First-principles data

Q: What does r2SCAN give for Mo4W5V4 in No. 12?
A: The small-sphere absorption in water over the 400–700 nm range is 10 μm²/μm³ and the small-sphere absorption in water over the 700–1350 nm range is 4.0 μm²/μm³.

Q: What does r2SCAN+rVV10 give for CsAgPuSeS2 in P21/m?
A: The theoretical E_gap is 0.00 eV.

Task: estimate the r2SCAN + SOC result for Al2Ba3Sb4 in No. 62.
Answer: electronic band gap at the r2SCAN+SOC level 0.70 eV

Task: estimate the HSE06 result for TlAc(PO4)2 in R-3.
Answer: theoretical smallest direct gap 4.67 eV, theoretical electronic band gap Eg with SOC included 4.52 eV and theoretical min. direct gap (incl. SOC) 4.61 eV

Task: estimate the r2SCAN+rVV10 result for KNaThCl6 in P-31c.
Answer: average net Bader charge per K atom 0.88 e, average net Bader charge per Na atom 0.88 e, average net Bader charge per Th atom 2.63 e and average net Bader charge per Cl atom -0.73 e

Task: estimate the r2SCAN result for AuRu(SO4)2 in P-1.
Answer: n-type DOS effective mass 18 m0, effective conduction band density of states (300 K) 2e+21 per cm³, ΔE to next CB (same spin) 1.11 eV, effective hole mass 8.6 m0, DOS effective mass m*_DOS (holes) 9.0 m0 and VB effective density of states at 300 K 6.8e+20 per cm³

Task: estimate the r2SCAN result for Pd6FeSb in No. 123.
Answer: number of 5p electrons per antimony atom in filled states 3.1 and EF-referenced center of mass of the occupied Sb 5p partial DOS -4.86 eV

Task: estimate the r2SCAN result for MgNbIr2 in P4/mmm.
Answer: modulus of rigidity (G) 79.4 GPa, Young's modulus 207 GPa, Poisson ratio (ν) 0.30, volumetric mass density 13.4 g cm⁻³, incompressibility K 174 GPa and A^U 0.48

Task: estimate the r2SCAN result for Ru2YB2 in No. 70.
Answer: Re εr at 633 nm wavelength 4.9 and imaginary part of the dielectric constant at a wavelength of 633 nm 22

Task: estimate the r2SCAN+U result for Pt2CuAg2O6 in No. 12.
Answer: largest sphere-integrated spin magnetic moment 0.71 μ_B

Q: What does r2SCAN give for Sn2PtRh3 in No. 26?
A: The unscreened free-electron (Drude) plasma energy is 2.81 eV, the minimum Drude plasma frequency over polarization directions is 2.45 eV, the ħω of the lowest plasmon is 19.68 eV, the −ε1/ε2 at 633 nm is 0.14, the percentage of solar radiation absorbed by an opaque slab is 41 % and the visible light transmittance of a 10 nm film is 24 %.

Q: What does r2SCAN give for La2AuAs2O in C2/m?
A: The shortest As–As bond length is 2.43 angstrom, the dNN(La–O) is 2.43 angstrom and the dNN(Au–As) is 2.52 angstrom.